DFT results

UAg2O4 (space group Cmmm, No. 65) by hybrid DFT (HSE06) -> calculated smallest direct gap 2.518 eV
HP2-SiS2 (space group P21/c) by evGW@r²SCAN -> calculated smallest direct gap 4.526 eV
In5AuS4Se4 (space group P-42m, No. 111) by M06 -> calculated smallest direct gap 1.699 eV
YInI (space group P-3m1) by vdW-DF2 (remark: doubtful: the gap is so narrow that the bands may be crossed or inverted) -> calculated smallest direct gap 0.660 eV
SnBrI (space group Pnma, No. 62), +0.5% (001) biaxial strain by r²SCAN+rVV10 -> calculated smallest direct gap 2.675 eV
Hf2FePtSb2 (space group I-42d), +2.4% biaxial strain in the (001) plane by hybrid DFT (HSE06) -> calculated smallest direct gap 1.507 eV, hole mass (harmonic mean over directions) 0.340 m_e, energy relative to the unstrained cell 20.17 meV/atom, mean in-plane stress, positive in tension 6.620 GPa
HgMoO4 (space group P2/c) by hybrid DFT (HSE06) -> calculated smallest direct gap 3.186 eV, median energy of the optical transitions 6.380 eV
TaLaMg2O6 (space group R-3, No. 148), uniaxially strained by +3% along [11-20], zero transverse strain by DFT-PBEsol -> calculated smallest direct gap 4.100 eV